Compound; Space group; Functional; Result
triclinic silver pyrosulfate (Ag2S2O7); No. 2; r²SCAN; "average Bader charge of Ag 0.81 e; average Bader charge of S 3.95 e; average Bader charge of O -1.36 e"
trigonal calcium digermanide (CaGe2); No. 164; r²SCAN; DOS at the Fermi level 0.13 per eV per atom
rhombohedral In2GaNpCl6; No. 146; r²SCAN+rVV10; "effective density of states at the valence band edge at room temperature 7.7e+20 per cm³; energy separation to the next valence band of the same spin 0.09 eV; energy distance to the opposite-spin VBM 1.11 eV"
trigonal KTlUCl6; No. 163; r²SCAN+U; magnetic moment at the U site 1.89 μ_B